First-principles data

## NbSi2 [P6_222, no. 180], V solute, chemical potentials bounded by the elemental phases or spontaneous vacancy formation, competing compounds not considered
PBEsol on r2SCAN geometries results
remark: not checked against measurements
equilibrium Ea for interstitial diffusion from the ground-state site, Nb-rich: 4.05 eV
equilibrium Ea for interstitial diffusion from the ground-state site, Si-rich: 6.02 eV

## W [Pm-3n, no. 223], Zn solute
DFT (r2SCAN) results
remark: this method missed its lab check
equilibrium activation enthalpy of interstitial diffusion, with its most stable site as the zero of energy: 6.09 eV

## HfC [Fm-3m, no. 225], Fe solute, chemical potentials bounded by the elemental phases or spontaneous vacancy formation, competing compounds not considered
DFT (r2SCAN) results
remark: not checked against measurements
equilibrium Ea for interstitial diffusion from the ground-state site, Hf-rich: 3.14 eV
equilibrium Ea for interstitial diffusion from the ground-state site, C-rich: 4.59 eV

## TaSi2 [P6_222, no. 180], Ir solute, chemical potentials bounded by the elemental phases or spontaneous vacancy formation, competing compounds not considered
PBEsol on r2SCAN geometries results
remark: not checked against measurements
equilibrium Ea for interstitial diffusion from the ground-state site, Ta-rich: 4.45 eV
equilibrium Ea for interstitial diffusion from the ground-state site, Si-rich: 5.15 eV

## HfB2 [P6/mmm, no. 191], Cr solute, chemical potentials bounded by the elemental phases or spontaneous vacancy formation, competing compounds not considered
optB86b-vdW on r2SCAN geometries results
remark: not checked against measurements; may not be converged with the cell's size; this route is in doubt
equilibrium Ea for interstitial diffusion from the ground-state site, Hf-rich: 8.00 eV
equilibrium Ea for interstitial diffusion from the ground-state site, B-rich: 11.13 eV

## NiSi2 [Fm-3m, no. 225], Sn solute, chemical potentials bounded by the elemental phases or spontaneous vacancy formation, competing compounds not considered
RPBE on r2SCAN geometries results
remark: not checked against measurements
equilibrium Ea for interstitial diffusion from the ground-state site, Ni-rich: 5.73 eV
equilibrium Ea for interstitial diffusion from the ground-state site, Si-rich: 5.26 eV

## TiSi [Pnma], dissolved Rh, rich limits set by the pure elements or spontaneous vacancies, ignoring other compounds
PBEsol on r2SCAN geometries results
remark: not checked against measurements
equilibrium Ea for interstitial diffusion from the ground-state site, Ti-rich: 4.62 eV
equilibrium Ea for interstitial diffusion from the ground-state site, Si-rich: 4.44 eV

## TaN [P-6m2], dissolved Ge, rich limits set by the pure elements or spontaneous vacancies, ignoring other compounds
DFT (r2SCAN) results
remark: not checked against measurements
equilibrium Ea for interstitial diffusion from the ground-state site, Ta-rich: 9.58 eV
equilibrium Ea for interstitial diffusion from the ground-state site, N-rich: 11.76 eV

## RhSi [Pnma, no. 62], Ru solute, chemical potentials bounded by the elemental phases or spontaneous vacancy formation, competing compounds not considered
optB86b-vdW on r2SCAN geometries results
remark: not checked against measurements
equilibrium Ea for interstitial diffusion from the ground-state site, Rh-rich: 3.75 eV
equilibrium Ea for interstitial diffusion from the ground-state site, Si-rich: 5.31 eV

## Mo3Si [Pm-3n, no. 223], Ti solute, chemical potentials bounded by the elemental phases or spontaneous vacancy formation, competing compounds not considered
DFT (r2SCAN) results
remark: not checked against measurements
equilibrium Ea for interstitial diffusion from the ground-state site, Mo-rich: 8.58 eV
equilibrium Ea for interstitial diffusion from the ground-state site, Si-rich: 9.02 eV

## NbN [P-6m2, no. 187], Rh solute, chemical potentials bounded by the elemental phases or spontaneous vacancy formation, competing compounds not considered
RPBE on r2SCAN geometries results
remark: not checked against measurements
equilibrium Ea for interstitial diffusion from the ground-state site, Nb-rich: 8.08 eV
equilibrium Ea for interstitial diffusion from the ground-state site, N-rich: 9.99 eV

## VN [P-6m2, no. 187], Be solute, chemical potentials bounded by the elemental phases or spontaneous vacancy formation, competing compounds not considered
DFT (r2SCAN) results
remark: not checked against measurements; a structure wasn't relaxed in its final electronic state
equilibrium Ea for interstitial diffusion from the ground-state site, V-rich: 5.07 eV
equilibrium Ea for interstitial diffusion from the ground-state site, N-rich: 6.17 eV

## Mo2C [Pbcn, no. 60], Ta solute, chemical potentials bounded by the elemental phases or spontaneous vacancy formation, competing compounds not considered
PBEsol on r2SCAN geometries results
remark: not checked against measurements
equilibrium Ea for interstitial diffusion from the ground-state site, Mo-rich: 7.67 eV
equilibrium Ea for interstitial diffusion from the ground-state site, C-rich: 7.97 eV

## ZrSi2 [Cmcm], dissolved Mo, rich limits set by the pure elements or spontaneous vacancies, ignoring other compounds
optB86b-vdW on r2SCAN geometries results
remark: not checked against measurements
equilibrium Ea for interstitial diffusion from the ground-state site, Zr-rich: 3.69 eV
equilibrium Ea for interstitial diffusion from the ground-state site, Si-rich: 4.37 eV

## MoN [Pnma], dissolved Pt, rich limits set by the pure elements or spontaneous vacancies, ignoring other compounds
optB86b-vdW on r2SCAN geometries results
remark: not checked against measurements; the perfect host can distort, which makes this less sure; this route is in doubt
equilibrium Ea for interstitial diffusion from the ground-state site, Mo-rich: 6.78 eV
equilibrium Ea for interstitial diffusion from the ground-state site, N-rich: 7.85 eV

## Ta4N5 [I4/m, no. 87], Rh solute, chemical potentials bounded by the elemental phases or spontaneous vacancy formation, competing compounds not considered
DFT (r2SCAN) results
remark: not checked against measurements
equilibrium Ea for interstitial diffusion from the ground-state site, Ta-rich: 6.30 eV
equilibrium Ea for interstitial diffusion from the ground-state site, N-rich: 4.98 eV

## WC [P-6m2], dissolved Ge, rich limits set by the pure elements or spontaneous vacancies, ignoring other compounds
DFT (r2SCAN) results
remark: not checked against measurements
equilibrium Ea for interstitial diffusion from the ground-state site, W-rich: 6.29 eV
equilibrium Ea for interstitial diffusion from the ground-state site, C-rich: 5.83 eV

## NbC [Fm-3m, no. 225], Ge solute, chemical potentials bounded by the elemental phases or spontaneous vacancy formation, competing compounds not considered
optB86b-vdW on r2SCAN geometries results
remark: not checked against measurements; this route is in doubt
equilibrium Ea for interstitial diffusion from the ground-state site, Nb-rich: 7.83 eV
equilibrium Ea for interstitial diffusion from the ground-state site, C-rich: 7.96 eV

## TiSi2 [Cmcm, no. 63], Ru solute, chemical potentials bounded by the elemental phases or spontaneous vacancy formation, competing compounds not considered
optB86b-vdW on r2SCAN geometries results
remark: not checked against measurements
equilibrium Ea for interstitial diffusion from the ground-state site, Ti-rich: 4.94 eV
equilibrium Ea for interstitial diffusion from the ground-state site, Si-rich: 4.09 eV

## Nb4N3 [I4/mmm], dissolved V, rich limits set by the pure elements or spontaneous vacancies, ignoring other compounds
optB86b-vdW on r2SCAN geometries results
remark: not checked against measurements
equilibrium Ea for interstitial diffusion from the ground-state site, Nb-rich: 7.34 eV
equilibrium Ea for interstitial diffusion from the ground-state site, N-rich: 9.35 eV

## IrSi [Pnma, no. 62], Co solute, chemical potentials bounded by the elemental phases or spontaneous vacancy formation, competing compounds not considered
PBEsol on r2SCAN geometries results
remark: not checked against measurements
equilibrium Ea for interstitial diffusion from the ground-state site, Ir-rich: 2.80 eV
equilibrium Ea for interstitial diffusion from the ground-state site, Si-rich: 4.25 eV